Calculations on gaseous ZrCpMe⁻ (quartet, anion of: (cyclopentadienyl)(methyl)zirconium) with PBE0-D3(BJ)//ωB97X-D3(BJ) (remark: a ground state's spin is unsure) yield an electronic energy of the doublet relative to the quartet of 0.12 eV. With B2GP-PLYP-D3(BJ)//ωB97X-D3(BJ), we obtain for gaseous CoOF⁺ (quartet, cation of: fluorooxocobalt) (remark: the doublet is spin-contaminated, so the true gap may differ much; a ground state's spin is unsure) an electronic energy of the doublet relative to the quartet of 0.01 eV. With r2SCAN-D4//ωB97X-D3(BJ), we obtain for gaseous IrCp⁻ (quartet, anion of: (cyclopentadienyl)iridium) an electronic energy of the doublet relative to the quartet of 0.48 eV. With PBE0-D3(BJ)//ωB97X-D3(BJ), we obtain for gaseous IrClBr2⁺ (quartet, cation of: dibromochloroiridium) (remark: a ground state's spin is unsure) an electronic energy of the doublet relative to the quartet of 0.04 eV. With PBE0-D3(BJ)//ωB97X-D3(BJ), we obtain for gaseous IrBr⁻ (quartet, anion of: iridium monobromide) (remark: a ground state's spin is unsure) an electronic energy of the doublet relative to the quartet of 0.14 eV. Calculations on gaseous MoCl4(PMe3)⁻ (quartet, anion of: tetrachloro(trimethylphosphine)molybdenum) with r2SCAN-D4//ωB97X-D3(BJ) (remark: the doublet is spin-contaminated, so the true gap may differ much) yield an electronic energy of the doublet relative to the quartet of 0.50 eV. With r2SCAN-D4//ωB97X-D3(BJ), we obtain for gaseous CoCp(OH2)⁺ (quartet, cation of: aqua(cyclopentadienyl)cobalt) (remark: the doublet is spin-contaminated, so the true gap may differ much) an electronic energy of the doublet relative to the quartet of 0.28 eV. Calculations on gaseous Ta(OMe)⁺ (quartet, cation of: methoxotantalum) with PBE0-D3(BJ)//ωB97X-D3(BJ) (remark: the doublet is spin-contaminated, so the true gap may differ much; a ground state's spin is unsure) yield an electronic energy of the doublet relative to the quartet of 0.29 eV. With B2GP-PLYP-D3(BJ)//ωB97X-D3(BJ), we obtain for gaseous MoCp(NH2)⁺ (quartet, cation of: amido(cyclopentadienyl)molybdenum) (remark: the doublet is spin-contaminated, so the true gap may differ much) an electronic energy of the doublet relative to the quartet of 0.46 eV. Calculations on gaseous TaCl3⁻ (quartet, anion of: tantalum trichloride) with PBE0-D3(BJ)//ωB97X-D3(BJ) (remark: a ground state's spin is unsure) yield an electronic energy of the doublet relative to the quartet of 0.31 eV. Calculations on gaseous BN⁺ (quartet, cation of: boron mononitride) with B2GP-PLYP-D3(BJ)//ωB97X-D3(BJ) (remark: the doublet is spin-contaminated, so the true gap may differ much) yield an electronic energy of the doublet relative to the quartet of 0.32 eV. Calculations on gaseous Ti(NH2) (name: amidotitanium) with ωB97M-V//ωB97X-D3(BJ) (remark: the doublet is spin-contaminated, so the true gap may differ much) yield an electronic energy of the doublet relative to the quartet of 0.16 eV. Calculations on gaseous TiMe (name: methyltitanium) with r2SCAN-D4//ωB97X-D3(BJ) (remark: the doublet is spin-contaminated, so the true gap may differ much) yield an electronic energy of the doublet relative to the quartet of 0.48 eV. With ωB97M-V//ωB97X-D3(BJ), we obtain for gaseous Ru(O2CH) (name: (formato)ruthenium) (remark: the doublet is spin-contaminated, so the true gap may differ much) an electronic energy of the doublet relative to the quartet of 0.38 eV. With B2GP-PLYP-D3(BJ)//ωB97X-D3(BJ), we obtain for gaseous W(NtBu)⁺ (quartet, cation of: (tert-butylimido)tungsten) (remark: the doublet is spin-contaminated, so the true gap may differ much) an electronic energy of the doublet relative to the quartet of 0.36 eV. With PBE0-D3(BJ)//ωB97X-D3(BJ), we obtain for gaseous RuF(CO) (name: carbonylfluororuthenium) (remark: the doublet is spin-contaminated, so the true gap may differ much) an electronic energy of the doublet relative to the quartet of 0.39 eV.